At the r2SCAN level, Ti$_{3}$Ca$_{2}$O$_{8}$ in R-3m, rhombohedral shows a net spin moment of 0.00 μB/atom. According to r²SCAN+rVV10, Bi$_{4}$Ti$_{3}$Li$_{2}$ in P6$_{3}$/mcm, hexagonal (remark: the magnetic order is undecided) has a net spin moment of 0.35 μB/atom.